DFT results

[r²SCAN] diamond (Fd-3m) with N on 3.12% of the C sites (5.5×10²¹ cm⁻³), periodic array of neutral dopants, at the undoped r2SCAN lattice, site symmetry 3m (remark: not checked against measurements): average distance from N to its nearest neighbors = 1.611 Å, min. NN distance of N = 1.476 Å, largest distance from N to a nearest neighbor = 2.015 Å, off-centre displacement of nitrogen = 0.23 Å, magnetic moment per dopant atom = 1 μB, mean undoped-host bond length at the substitution site = 1.541 Å